Computed values

Q: What does HSE06-D3(BJ)//r²SCAN+rVV10 give for the etch step (*O)2SiF2 + HF(g) + NH3(g) → (*O)SiF3 + *OH + NH3(g) (HF breaking the Si-O back bond, with NH3 as the proton's relay; once the site has reacted with 1 HF) on α-cristobalite SiO2(101) with 4.9 F per nm² (1.63 nm² cell) (remark: r2SCAN+rVV10 missed its lab check on barriers; a barrierless path may exist; a higher saddle may lie on the way; the saddle covers only a later part of the step)?
A: The activation barrier with respect to the path's initial configuration is 0.14 eV, the transition-state energy relative to the separated reactants is -0.93 eV and the overall activation barrier including desorption (largest uphill energy difference from any state to a later one) is 0.86 eV.